Calculated properties

Task: estimate the r²SCAN result for Ru5ZnSi4 (P4/mmm).
Answer: magnetic moment per atom 0.00 μB/atom

Q: What does r²SCAN give for Zn3Sn4VP16O48 (P2, no. 3) (remark: the magnetic order is undecided)?
A: The magnetic moment per atom is 0.04 μB/atom.